DFT results

PBEsol ΔSCF on r2SCAN+rVV10 geometries predicts that a surface Ru atom (bonded to 6 Al and 4 Ru, and to 2 C and Co of the adsorbate; 0.3 Å above the adsorbate-free surface's top heavy atom; one of 2 alike) beside intact adsorbed CoCp2 on clean RuAl(110) slab (surface concentration Γ = 1.00 nm⁻²) (remark: its lab check passed, but had no case like this; partly dissociated, with a bond stretched by over 18%; at best metastable, as a reacted form is lower) has a binding energy offset of the ruthenium 3d5/2 photoemission peak from the substrate's own peak of 0.43 eV.